Relaxed structures from a DFT study of the reaction O-Cr(C5H5)* + H2O → O-Cr(OH)* + CpH (co-reactant's ligand exchange; following O-H* + CrCp2 → O-Cr(C5H5)* + CpH; the grafted Cr is bonded to one O and one OH of the surface) on α-cristobalite SiO2(101) with 4.9 single silanols per nm²

They can include metastable forms and reference structures, such as a clean host or a free molecule. Learned potentials proposed many of the starting structures, and made any amorphous part.

A slab (CrH16O65Si32, net moment 4 μB), relaxed in r2SCAN+rVV10 with the first 40 atoms held:
114
Lattice="12.8567 0 0 -2.0524 12.6918 0 0 0 25" pbc="T T F"
H 7.08 2.814 6
H 3.353 5.987 6
H -0.375 9.16 6
H 8.755 12.333 6
H 1.73 0.184 6.474
H 10.859 3.357 6.474
H 7.132 6.53 6.474
H 3.405 9.703 6.474
O 5.86 1.102 7.332
O 2.133 4.275 7.332
O 11.262 7.448 7.332
O 7.535 10.621 7.332
Si 6.589 2.542 7.355
Si 2.862 5.715 7.355
Si -0.866 8.888 7.355
Si 8.264 12.061 7.355
Si 2.254 0.294 7.843
O 9.266 0.518 7.774
Si 11.383 3.467 7.843
O 5.539 3.691 7.774
Si 7.656 6.64 7.843
O 1.812 6.864 7.774
Si 3.929 9.813 7.843
O 10.942 10.037 7.774
O 0 2.816 7.898
O 9.129 5.989 7.898
O 5.402 9.162 7.898
O 1.675 12.335 7.898
Si 5.232 0.017 8.345
O 2.383 1.84 8.29
Si 1.505 3.19 8.345
O 11.512 5.013 8.29
Si 10.634 6.363 8.345
O 7.785 8.186 8.29
Si 6.907 9.536 8.345
O 4.058 11.358 8.29
O 7.806 2.577 8.414
O 4.078 5.75 8.414
O 0.351 8.923 8.414
O 9.48 12.096 8.414
Si 9.102 1.718 8.853
O 10.409 2.669 8.867
Si 5.378 4.892 8.855
O 6.682 5.846 8.865
Si 1.65 8.07 8.861
O 2.958 9.016 8.861
Si 10.779 11.236 8.854
O -0.779 12.198 8.864
O 5.268 0.702 9.79
O 10.664 6.996 9.826
O 6.905 10.186 9.825
O 1.531 3.784 9.854
O 10.58 10.651 10.345
O 8.887 1.144 10.351
O 5.19 4.333 10.363
O 1.458 7.539 10.374
Si 4.575 0.388 11.199
O 9.259 5.289 11.239
O 5.536 8.468 11.249
O 1.785 11.655 11.158
O 0.056 2.171 11.324
Si 0.882 3.563 11.312
Si 10.007 6.727 11.269
Si 6.283 9.904 11.284
O 3.555 1.6 11.536
O 8.968 7.912 11.614
O -0.082 4.804 11.657
O 5.233 11.068 11.692
Si 9.379 1.317 11.883
Si 5.683 4.516 11.897
Si 1.942 7.775 11.909
Si 11.101 10.826 11.872
O 10.843 0.668 12.083
O 7.162 3.923 12.117
O 3.407 7.121 12.117
O -0.277 10.248 12.067
O 5.781 0.475 12.283
O 9.518 2.872 12.292
O 5.753 6.067 12.331
O 2.077 9.319 12.33
O -1.686 12.397 12.268
Si 12.376 1.065 12.373
Si 8.711 4.269 12.382
O 11.167 6.764 12.395
Si 4.951 7.469 12.393
O 7.471 9.944 12.377
Si 1.246 10.727 12.424
O 2.035 3.509 12.462
Si 3.399 2.684 12.718
Si 8.771 9.056 12.748
Si 5 12.274 12.741
O 8.355 0.515 12.847
O 4.654 3.678 12.836
Si -0.347 5.952 12.774
O 10.062 10.025 12.827
O 0.904 6.964 12.857
O 8.928 4.968 13.838
O 5.135 8.189 13.843
O 1.445 11.529 13.763
O -0.245 1.737 13.851
O 3.263 1.835 14.147
H 9.825 4.924 14.194
O -0.701 5.261 14.208
H 6.034 8.206 14.198
O 8.406 8.359 14.174
H 4.448 10.69 14.246
O 4.488 11.654 14.184
H 2.365 1.498 14.285
H 8.758 7.479 14.341
Cr 4.702 0.227 14.534
H -0.157 4.522 14.492
H 12.208 1.283 14.596
O 5.96 1.427 15.224
H 5.714 2.345 15.355

A slab (CrH16O65Si32, net moment 4 μB), relaxed in r2SCAN+rVV10 with the first 40 atoms held:
114
Lattice="12.8567 0 0 -2.0524 12.6918 0 0 0 25" pbc="T T F"
H 7.08 2.814 6
H 3.353 5.987 6
H -0.375 9.16 6
H 8.755 12.333 6
H 1.73 0.184 6.474
H 10.859 3.357 6.474
H 7.132 6.53 6.474
H 3.405 9.703 6.474
O 5.86 1.102 7.332
O 2.133 4.275 7.332
O 11.262 7.448 7.332
O 7.535 10.621 7.332
Si 6.589 2.542 7.355
Si 2.862 5.715 7.355
Si -0.866 8.888 7.355
Si 8.264 12.061 7.355
Si 2.254 0.294 7.843
O 9.266 0.518 7.774
Si 11.383 3.467 7.843
O 5.539 3.691 7.774
Si 7.656 6.64 7.843
O 1.812 6.864 7.774
Si 3.929 9.813 7.843
O 10.942 10.037 7.774
O 0 2.816 7.898
O 9.129 5.989 7.898
O 5.402 9.162 7.898
O 1.675 12.335 7.898
Si 5.232 0.017 8.345
O 2.383 1.84 8.29
Si 1.505 3.19 8.345
O 11.512 5.013 8.29
Si 10.634 6.363 8.345
O 7.785 8.186 8.29
Si 6.907 9.536 8.345
O 4.058 11.358 8.29
O 7.806 2.577 8.414
O 4.078 5.75 8.414
O 0.351 8.923 8.414
O 9.48 12.096 8.414
Si 9.105 1.719 8.851
O 10.405 2.676 8.865
Si 5.377 4.891 8.857
O 6.679 5.848 8.863
Si 1.65 8.068 8.859
O 2.957 9.018 8.861
Si 10.781 11.236 8.854
O -0.777 12.196 8.862
O 5.277 0.707 9.784
O 1.529 3.808 9.84
O 10.647 6.998 9.827
O 6.876 10.193 9.828
O 10.59 10.647 10.344
O 8.924 1.133 10.353
O 5.199 4.321 10.362
O 1.462 7.531 10.37
Si 4.522 0.48 11.176
O 1.74 11.738 11.191
O -0.004 2.23 11.279
Si 0.863 3.6 11.294
O 9.139 5.394 11.264
Si 9.968 6.788 11.269
O 5.481 8.525 11.287
Si 6.253 9.944 11.292
O 3.535 1.714 11.454
O -0.1 4.861 11.605
O 8.978 8.019 11.594
O 5.216 11.13 11.71
Si 9.393 1.387 11.883
Si 5.629 4.528 11.909
Si 1.915 7.794 11.909
Si -1.762 10.888 11.87
O -0.293 10.298 12.116
O 10.84 0.767 12.197
O 9.495 2.958 12.218
O 7.108 3.937 12.21
O 3.374 7.148 12.17
O -1.679 12.467 12.189
O 5.737 0.562 12.273
O 5.723 6.093 12.293
O 2.059 9.352 12.276
Si 12.403 1.138 12.395
Si 8.661 4.329 12.391
O 11.119 6.781 12.403
Si 4.923 7.49 12.416
O 7.439 10.005 12.385
Si 1.241 10.757 12.424
O 1.992 3.555 12.456
Si 8.761 9.143 12.744
Si 4.967 12.366 12.704
O 8.299 0.644 12.845
Si 3.321 2.666 12.771
Si -0.378 5.972 12.751
O 10.037 10.124 12.837
O 4.602 3.706 12.858
O 0.849 7.015 12.853
O 1.513 11.485 13.801
O -0.183 1.744 13.881
O 8.921 4.947 13.876
O 5.153 8.165 13.881
O 3.219 1.787 14.088
H 0.719 1.626 14.211
H 9.845 4.953 14.165
O -0.726 5.242 14.168
H 6.068 8.187 14.194
O 8.39 8.435 14.164
O 4.465 11.884 14.213
Cr 4.509 0.344 14.42
H -0.246 4.436 14.385
H 8.858 7.63 14.404
H 4.48 10.939 14.41
H 5.467 2.715 14.569
H 6.724 1.871 14.917
O 5.769 1.918 15.038

A slab (CrH16O65Si32, net moment 4 μB), relaxed in r2SCAN+rVV10 with the first 40 atoms held:
114
Lattice="12.8567 0 0 -2.0524 12.6918 0 0 0 25" pbc="T T F"
H 7.08 2.814 6
H 3.353 5.987 6
H -0.375 9.16 6
H 8.755 12.333 6
H 1.73 0.184 6.474
H 10.859 3.357 6.474
H 7.132 6.53 6.474
H 3.405 9.703 6.474
O 5.86 1.102 7.332
O 2.133 4.275 7.332
O 11.262 7.448 7.332
O 7.535 10.621 7.332
Si 6.589 2.542 7.355
Si 2.862 5.715 7.355
Si -0.866 8.888 7.355
Si 8.264 12.061 7.355
Si 2.254 0.294 7.843
O 9.266 0.518 7.774
Si 11.383 3.467 7.843
O 5.539 3.691 7.774
Si 7.656 6.64 7.843
O 1.812 6.864 7.774
Si 3.929 9.813 7.843
O 10.942 10.037 7.774
O 0 2.816 7.898
O 9.129 5.989 7.898
O 5.402 9.162 7.898
O 1.675 12.335 7.898
Si 5.232 0.017 8.345
O 2.383 1.84 8.29
Si 1.505 3.19 8.345
O 11.512 5.013 8.29
Si 10.634 6.363 8.345
O 7.785 8.186 8.29
Si 6.907 9.536 8.345
O 4.058 11.358 8.29
O 7.806 2.577 8.414
O 4.078 5.75 8.414
O 0.351 8.923 8.414
O 9.48 12.096 8.414
Si 9.108 1.722 8.845
O 10.408 2.677 8.864
Si 5.374 4.888 8.853
O 6.678 5.844 8.864
Si 1.653 8.067 8.858
O 2.954 9.024 8.862
Si 10.777 11.238 8.851
O -0.774 12.191 8.864
O 5.281 0.652 9.827
O 1.54 3.841 9.819
O 10.631 7.002 9.828
O 6.912 10.162 9.832
O 8.936 1.139 10.344
O 5.161 4.275 10.331
O 10.552 10.676 10.346
O 1.487 7.521 10.372
Si 4.576 0.394 11.247
O 0.085 2.189 11.229
O 1.745 11.673 11.203
Si 0.875 3.603 11.264
O 9.163 5.401 11.297
Si 9.978 6.8 11.291
O 5.476 8.525 11.326
Si 6.279 9.923 11.292
O 3.565 1.603 11.572
O -0.131 4.815 11.603
O 8.994 8.033 11.635
O 5.266 11.154 11.622
Si 9.443 1.403 11.858
Si 5.657 4.482 11.861
Si 1.952 7.723 11.914
Si 11.067 10.886 11.867
O -0.328 10.233 12.042
O 10.895 0.767 12.135
O 7.129 3.852 12.064
O 9.548 2.967 12.205
O 5.776 6.049 12.199
O 3.417 7.113 12.189
O -1.629 12.455 12.23
O 2.054 9.292 12.323
O 5.734 0.404 12.397
Si 12.447 1.138 12.365
O 2.036 3.596 12.393
Si 8.646 4.304 12.376
O 11.161 6.789 12.392
Si 4.985 7.434 12.441
O 7.444 9.999 12.403
Si 1.186 10.676 12.37
Si 3.344 2.71 12.738
Si 5.069 12.341 12.685
O 8.374 0.635 12.818
O 4.621 3.696 12.831
Si -0.375 5.932 12.757
O 0.887 6.942 12.848
Si 8.771 9.146 12.801
O 10.036 10.15 12.863
O -0.185 1.814 13.831
O 1.423 11.377 13.798
O 8.736 4.883 13.883
O 5.392 7.949 13.906
O 3.01 1.931 14.131
H 3.236 0.991 14.164
H 0.722 1.788 14.168
O -0.684 5.206 14.177
H 9.592 5.173 14.215
O 4.798 11.667 14.196
H -0.423 4.285 14.275
O 8.568 8.489 14.26
H 7.704 8.083 14.411
H 4.836 8.495 14.538
Cr 3.023 10.772 14.633
H 5.505 11.161 14.624
O 4.106 9.489 15.529
H 3.84 9.064 16.346
